Calculated properties

orthorhombic Ti3NSe in Cmcm by r²SCAN -> plasma frequency ωp 3.28 eV, Fermi velocity vF (rms) 2.76 ×10⁵ m/s, figure of merit ρ0λ 14.4 ×10⁻¹⁶ Ω m², smallest intraband plasma frequency 2.71 eV, ħω_p (max) 3.82 eV, product of resistivity and electron mean free path along the most favourable axis 11.4 ×10⁻¹⁶ Ω m²
monoclinic Mg2ZrO4 in C2/m by r2SCAN shifted to the HSE06 gap -> zero-frequency electronic refractive index 1.78, ion-clamped dielectric constant 3.17, n(589 nm) 1.81, birefringence in the long-wavelength limit 0.116, refractive-index anisotropy at 589 nm 0.125, Abbe no. 43
monoclinic SrLaAgTe3 in C2/m by r2SCAN+rVV10 shifted to the HSE06 gap -> computed excess of the optical onset over the energy gap 0.62 eV, direct absorption onset at α = 10 μm⁻¹ 2.50 eV, direct absorption coefficient at 589 nm 2.4 per μm, ideal PCE at 0.5 μm absorber thickness (direct transitions only) 17.1 %
orthorhombic Mg14CoMnO16 in Pmmm by r2SCAN+U -> VB1–VB2 splitting in the spin channel of the VBM 0.12 eV
layered perovskite rubidium lanthanum tantalate by r²SCAN -> occupation n_5d per Ta atom 2.4, tantalum 5d band centre (filled states only, valence band top at zero) -3.66 eV, occupation n_2p per O atom 4.9, oxygen 2p band centre (filled states only, valence band top at zero) -2.27 eV
orthorhombic TiTa2Si6 in C222 by r²SCAN -> unscreened Drude plasma frequency ħω_p 3.92 eV, lowest unscreened intraband plasma energy over electric-field directions 3.60 eV, lowest plasmon energy 20.71 eV, percentage of solar radiation absorbed by an opaque slab 50 %, luminous transmittance of a 10 nm thick film 19 %, hyperbolic spectral bandwidth Δ(ħω) 0.00 eV
orthorhombic Mg3Ni2Si3 in Cmcm by r²SCAN -> reflectance trough wavelength 480 nm, reflectance at the dip minimum 46 %
monoclinic C16H14BaO8 in C2/c by r2SCAN+rVV10 shifted to the HSE06 gap -> zero-frequency electronic refractive index 1.73, ion-clamped dielectric constant 2.98, n(589 nm) 1.77, birefringence in the long-wavelength limit 0.340, refractive-index anisotropy at 589 nm 0.383, Abbe no. 21